Computed values

Ag5Au3Te4 [I41] / r2SCAN+rVV10 / E_f: -0.05 eV atom⁻¹
ZrNbFe₂Co₂Ga₂ [#115] / r2SCAN+rVV10 / average volume per atom: 13.5 A^3/atom
PdTe₄ [#164] / r2SCAN+rVV10 / total magnetic moment per atom: 0.00 μB per atom
GaTiN [#123], nonmagnetic calculation / r²SCAN / E_f: -1.13 eV atom⁻¹
LaZnSiSb [#59] / r2SCAN+rVV10 / theoretical energy band gap: 0.00 eV
MoAuGeP3 [R3m] / r2SCAN+rVV10 / average volume per atom: 18.7 A^3/atom
lanthanum dimolybdate(001) [#1] / r²SCAN / specific surface energy: 0.52 J/m2
LiNiVO4 [C2/c] / r2SCAN+U / E_f: -2.13 eV atom⁻¹